First-principles data

Q: What does r²SCAN give for wurtzite GaN with Mg on 8.33% of the cation sites and O on 8.33% of the anion sites (stress-free, one quasi-random Ga44Mg4N44O4 cell, uniform polarization reversal through the layered hexagonal structure)?
A: The Psp (half the switching charge along c) is 127.8 μC/cm².

Task: estimate the r2SCAN+rVV10 result for wurtzite AlN with Sc on 33.3% of the cation sites ((0001) film at +2% biaxial strain, one quasi-random Al32Sc16N48 cell, uniform polarization reversal through the layered hexagonal structure).
Answer: Psp (half the switching charge along c) 95.1 μC/cm², average anion displacement relative to the cations 0.891 Å and path-averaged effective charge of an anion -3.10 e

Task: estimate the GGA-PBEsol result for wurtzite GaN doped with 33.3% Sc on the cation sites (film orientation (0001), biaxial strain -2%, one Ga32Sc16N48 SQS, switching path: uniform, via layered hexagonal).
Answer: Psp (half the switching charge along c) 126.9 μC/cm²

Task: estimate the r2SCAN+rVV10 result for Sc-substituted wurtzite AlN (16.7% of all cation sites) with neighboring c-plane cation layers filled one by one (free of stress, Al40Sc8N48 per cell, coherent 180° polarization switching through the hexagonal layered form).
Answer: Psp (half the switching charge along c) 127.1 μC/cm², average anion displacement relative to the cations 1.185 Å and path-averaged effective charge of an anion -2.94 e